Calculated properties

the third transition state in the aqueous cleavage of the Si-O bond of SiF-O at a corner of the prism Si6O9, on the edge between its two triangles, whose other corners bear H (a cluster model of SiO2) by HF2⁻, 3 further explicit waters, etchant at 1 mol/L, associative path; at this point: H transfer | B3LYP-D4/C-PCM | distance between the central Si and the leaving O 1.910 Å | imag. freq. (abs. value) 550 cm-1
amorphous multicomponent oxide with In, Ga and Zn cations in a mole ratio of 1:3:6, H atom (of a hydroxyl; nearest O at 0.984 and 1.87 Å; its O has Ga at 1.92 Å (which has 3 O), Zn at 2.09 Å (4 O), Zn at 2.11 Å (4 O)) at an O vacancy holding two H (charge +2; as one H on metal and a hydroxyl; the missing O was bonded to 1 Ga and 3 Zn; nearest metals Ga at 1.6 Å, Zn at 2.1 Å, Zn at 2.1 Å, Zn at 2.6 Å and In at 3.4 Å) | r²SCAN (remark: such values missed their lab check, which had only other elements; a learned potential made the glass) | ²H quadrupolar coupling constant (C_Q) 0.241 MHz | EFG asymmetry parameter η 0.05
cubic RhAl (Pm-3m), gallium diffusing by the vacancy mechanism, Rh-substitutional, in a pair with V_Rh, rich limits at Δμ$_{i}$ = 0 or zero vacancy formation energy, whichever is reached first, without other compounds | r²SCAN (remark: this method missed its lab check; an upper bound; diffusion in real samples may be far faster) | diffusion activation energy at the equilibrium vacancy concentration under Rh-rich conditions 5.08 eV | diffusion activation energy at the equilibrium vacancy concentration under Al-rich conditions 3.30 eV
tetragonal ZrSiO$_{4}$ (I4$_{1}$/amd), Y$_{\mathrm{Zr}}$, charge 0, spin 1/2, about C1 symmetry, nucleus: Zr with 8 O at 2.06 to 2.31 Å, 2.13 Å from the atom with the most spin | PBEsol on HSE06 geometries (remark: the defect's images may have set the spin's place; the isotropic part lacks core polarization) | axial hyperfine parameter b of ⁹¹Zr (defined by A∥ = a + 2b) 0.36 MHz